DFT results

Calculations on S(N) (3-fold site) in h-ditungsten trinitride (1 in 24) with rVV10 yield an electronic density of states near the Fermi level (within about 0.4 eV) of 0.366 states/eV per atom.

With HSE, we obtain for neutral Sn(i) in triclinic Sn3Ge3Si8 [P1] (42-atom cell) an electronic density of states near the Fermi level (within about 0.4 eV) of 0.064 states/eV per atom.

Calculations on Mn(Ni) (5-fold site) in monoclinic Ni2Ti2HfSi3 [Pm] (1 in 8) with HISS yield an electronic density of states near the Fermi level (within about 0.4 eV) of 0.413 states/eV per atom.

Calculations on Cu(Ag) (4-fold site) in tetragonal Ag3PdBa2Sb4 [P-4m2] (1 in 12) with GGA-PBEsol yield an electronic density of states near the Fermi level (within about 0.4 eV) of 0.403 states/eV per atom.

With GGA-PBEsol, we obtain for S(B) in hexagonal Co4UB [P6/mmm] (25% S) (remark: doubtful) an electronic density of states near the Fermi level (within about 0.4 eV) of 1.303 states/eV per atom, a spin polarization near E_F of -37.04 %, a total spin magnetic moment of the cell of 2.266 μB and a maximum local spin moment of 1.146 μB.

With rVV10, we obtain for cubic ZnCa3N [Pm-3m] an electronic density of states near the Fermi level (within about 0.4 eV) of 0.668 states/eV per atom.

Calculations on Au(Sn) in hexagonal SnCu3 [P63/mmc] (16.7% Au) with HSE yield an electronic density of states near the Fermi level (within about 0.4 eV) of 0.229 states/eV per atom.

With WC, we obtain for orthorhombic AlCu2TeSe2 [Cmc21] an electronic density of states near the Fermi level (within about 0.4 eV) of 0.537 states/eV per atom.